Au₂Al₂GeO₆ (No. 12) was studied in r2SCAN-L (remark: doubtful: it includes the strain energy of another functional's geometry), where its E_f equals -1.89 eV atom⁻¹.
Hg6S4SeTe (P3m1) was studied in PET-OMat-S (machine-learned potential), where its E_f equals -0.12 eV atom⁻¹.
Within r2SCAN, AuNiS2 (P2/c) is found to have an E_f of -0.27 eV atom⁻¹.
Within r2SCAN+D3(BJ), C₅H₉F₄Hg₂NO₂ (No. 1) is found to have an E_f of -0.71 eV atom⁻¹.
Within WC, lead telluride (PbTe₂) (No. 140) (remark: doubtful: it includes the strain energy of another functional's geometry) is found to have an E_f of -0.19 eV atom⁻¹.
Within PET-OMat-S (machine-learned potential), indium gold antimonide (In₂AuSb) (No. 38) (remark: doubtful: it relaxed to a cell whose proportions differ from the given one's by over 8%) is found to have an E_f of -0.12 eV atom⁻¹.
C₆N₄ (TCNE) (No. 215) was studied in r2SCAN+D4 (remark: doubtful: it includes the strain energy of another functional's geometry), where its E_f equals 0.29 eV atom⁻¹.
Within OFR2, Ru2BiO6 (P-31m) is found to have an E_f of -1.11 eV atom⁻¹.
Within AM05, cesium barium lead telluride (Cs₂BaPb₂Te₄) (No. 12) (remark: doubtful: it includes the strain energy of another functional's geometry) is found to have an E_f of -1.00 eV atom⁻¹.
strontium palladium antimonide (SrPdSb₃) (No. 107) was studied in OFR2, where its E_f equals -0.53 eV atom⁻¹.
Within MACE-MPA-0 (machine-learned potential), Mn2Fe3GaS8 (R-3m) is found to have an E_f of -0.43 eV atom⁻¹.
Within HSE06, NbAu intermetallic (No. 123) is found to have an E_f of -0.10 eV atom⁻¹.
cesium sodium phosphide (CsNa₂P) (No. 225) was studied in HSE06, where its E_f equals -0.19 eV atom⁻¹.
Within HSE06, platinum lead hydride (PtPbH₆) (No. 166) (remark: doubtful: it includes the strain energy of another functional's geometry) is found to have an E_f of 0.00 eV atom⁻¹.
barium scandium oxide (Ba₃Sc₂O₇) (No. 139) was studied in PBEsol, where its E_f equals -2.89 eV atom⁻¹.
Li₂Ga₂S₃Te (No. 5) was studied in r2SCAN, where its E_f equals -1.07 eV atom⁻¹.